CaPbZr2O6 (space group Amm2), at 16 GPa
functional: GGA-PBEsol
volume per atom: 12.5 Å3/atom